DFT results

CsScTe2 (R-3m)
functional: PBEsol
effective mass of electrons: 0.49 mₑ

Ag3Mg2BiO6 (C2/m)
functional: r2SCAN
effective mass of electrons: 0.46 mₑ

Rb₄OCl₂ (I4/mmm, no. 139)
functional: N12
effective mass of electrons: 0.45 mₑ

KGeO₆I (P312, no. 149)
functional: PBEsol
effective mass of electrons: 0.63 mₑ